Simulation summary

Task: estimate the r2SCAN+rVV10 result for initially bare β-Si<sub>3</sub>N<sub>4</sub>(10-10) after 2.3 substitutions per nm², each of 3 O for 2 N (1.32 nm² slab cell) (remark: a rebuilt layer, which a real surface needn't reach).
Answer: number of broken back bonds in the cell 3

Task: estimate the r2SCAN-D4//ωB97X-D3(BJ) result for the removal of one fluorine atom from an isolated RuO<sub>3</sub>F molecule to leave RuO<sub>3</sub> (remark: not checked against measurements).
Answer: bond dissociation energy at 0 K 3.52 eV

Task: estimate the r2SCAN meta-GGA result for Al (Fm-3m, cubic) (under equibiaxial tensile strain in the (110) plane, relaxed along the normal) (remark: past the first instability in r2SCAN).
Answer: volume change (at 14% biaxial strain) 21.5 %, volume change (at 16% biaxial strain) 25.0 %, volume change (at 18% biaxial strain) 28.7 %, volume change (at 20% biaxial strain) 32.4 % and volume change (at 22% biaxial strain) 36.0 %

Task: estimate the r2SCAN meta-GGA result for an O atom (bonded to 3 Ga; 3.69 Å from the defect) at interstitial H (charge +1; as a hydroxyl; nearest metals Ga at 2.3 Å, Ga at 2.4 Å, Ga at 2.5 Å, Ga at 2.8 Å and Ga at 3.4 Å) in amorphous indium gallium oxide with an atomic In:Ga ratio of 1:5 (remark: such values missed their lab check; a learned potential made the glass; includes a lasting rearrangement of the glass).
Answer: quadrupole coupling C_Q of ¹⁷O 6.05 MHz and field-gradient asymmetry η 0.29

Q: What does HSE06 hybrid DFT give for polar orthorhombic (Pca21) ZrO2 with Ni on 9.38% of the cation sites and compensating vacancies on 4.69% of the O sites (stress-free, one quasi-random Zr29Ni3O61 cell, single domain, axis 1 the long one and 3 along the polarization as counted from fluorite) (remark: not checked against measurements)?
A: The elastic constant C44 is 61 GPa, the elastic constant C55 is 58 GPa and the elastic constant C66 is 77 GPa.

Q: What does rev-vdW-DF2 give for a single Zr_Si defect 4.6 Å beneath the Si-terminated NiSi<sub>2</sub>(111) surface (remark: this method missed its lab check on pure metals)?
A: The substitution energy (Zr taken from solid Zr, Si returned to solid Si) is 0.10 eV.

Q: What does PBEsol on HSE06 geometries give for Nb on Si's site in α-quartz SiO2 (P3221) (charge -1, spin 1, about C2 symmetry, nucleus: Nb with 4 O at 1.97 to 2.02 Å, part of the defect and with the most spin) (remark: not checked against measurements)?
A: The quadrupole coupling eQVzz/h of ⁹³Nb is -73.8 MHz.

Task: estimate the r2SCAN+rVV10 result for SiH<sub>3</sub> on bare CoSi<sub>2</sub>(111) terminated by a Si-Co-Si trilayer (adsorbed as the whole molecule, 0.91 per square nanometre).
Answer: shortest bond from adsorbate Si to surface Si 2.45 Å, shortest bond from adsorbate Si to surface Co 2.22 Å, shortest bond from adsorbate H to surface Si 1.66 Å and largest change in Si-H bond length on adsorption 0.223 Å

Q: What does r2SCAN with semicore states give for an amorphous multicomponent oxide with In, Ga and Zn cations in a mole ratio of 1:1:2 (defects: none) (remark: such values missed their lab check; a learned potential made the glass)?
A: The mean size of the quadrupole coupling C_Q of ⁶⁷Zn (highest of 6 quenched samples) is 24.5 MHz, the scatter (1σ) of the mean size of the quadrupole coupling C_Q of ⁶⁷Zn (over 6 quenched samples) is 1.3 MHz, the mean size of the quadrupole coupling C_Q of ⁷¹Ga (mean over 6 quenched samples) is 17.1 MHz, the mean size of the quadrupole coupling C_Q of ⁷¹Ga (lowest of 6 quenched samples) is 14.6 MHz, the mean size of the quadrupole coupling C_Q of ⁷¹Ga (highest of 6 quenched samples) is 18.5 MHz and the scatter (1σ) of the mean size of the quadrupole coupling C_Q of ⁷¹Ga (over 6 quenched samples) is 1.4 MHz.

Task: estimate the r2SCAN meta-GGA result for cleavage through a sheet of interstitial H in the (100) plane of Mo (Im-3m, cubic) (H coverage 20.14 atoms nm⁻² or 2 per primitive 1×1 cell of the plane, no net cell charge, cut through a 1.58 Å interlayer gap, H embedded in the bulk before separation) (remark: r2SCAN probably overstates the clean faces' magnetism).
Answer: Bader charge of H -0.50 e, shortest H-Mo distance 1.959 Å and expansion normal to the sheet 0.68 Å

Task: estimate the PBEsol on HSE06 geometries result for Mn on Si's site in diamond cubic Si (Fd-3m) (charge -1, spin 2, about Cs symmetry, nucleus: Si with 4 Si at 2.33 to 2.36 Å, 3.94 Å from the atom with the most spin) (remark: may be spin-contaminated).
Answer: net spin on the atom (in its Voronoi cell) 0.018 electrons

Q: What does r2SCAN on r2SCAN+rVV10 geometries give for the reaction Mg-O + H2O → Mg-OH + H-O of one molecule with one Mg-O bond in non-crystalline CaMgSi<sub>2</sub>O<sub>6</sub> (min. found across such bonds) (remark: barely checked against measurements; a learned potential made the glass; probably about 0.2 eV too low, to judge by coupled cluster on molecules; the search is unsure in glasses with a metal; the molecule may have easier ways to react; the attacked bond doesn't fully break; includes a lasting rearrangement of the glass)?
A: The transition-state energy (relative to the free gas and the empty glass) is -0.71 eV.

Task: estimate the HSE06 (relaxed in HSE06) result for an O vacancy in amorphous Ga-Zn oxide (Ga:Zn = 1:5) (150-atom sample no. 3) (remark: a learned potential made the glass; not checked against measurements; the RPA puts such levels lower in energy).
Answer: transition level below conduction band (+2/0, between each charge's most stable site) 0.26 eV

Task: estimate the harmonic transition-state theory on r2SCAN+rVV10//rev-vdW-DF2 result for the bond-breaking step that turns adsorbed C<sub>2</sub>H<sub>2</sub> into adsorbed CHC plus hydrogen adatom on Co/Si-terminated CoSi(100) (remark: the same calculation in rev-vdW-DF2 missed its lab check on barriers; the slab's lower magnetic state isn't used).
Answer: log10 of the forward rate constant in s⁻¹ (200 °C) 6.7, log10 of the forward rate constant in s⁻¹ (300 °C) 7.9, log10 of the forward rate constant in s⁻¹ (400 °C) 8.7, log10 of the backward rate constant in s⁻¹ (300 °C, per site at unit coverages) 11.1 and log10 of the reaction probability per collision from the gas (300 °C) 0.0

Q: What does LC-ωPBE-D3(BJ)/SMD//B3LYP-D4 give for Si–Si bond rupture in aqueous medium with HF<sub>2</sub>⁻ as the etching species (silicon represented by the cluster Si(SiH<sub>3</sub>)<sub>2</sub>(OH)–SiH<sub>3</sub>) (plus 3 explicit H2O, etchant conc. 1 M, proceeding associatively) (remark: this method missed its lab check; no saddle was found, so a constrained structure stands in for it)?
A: The Gibbs energy of the second transition state relative to the separated reactants (Si-Si breaks, 25 °C) is 97.6 kJ/mol.

Task: estimate the DD-RSH-CAM result for a Sb<sub>Zr</sub> center in m-ZrO<sub>2</sub> (remark: this method missed its lab check).
Answer: highest stable charge 1 e and lowest stable charge -1 e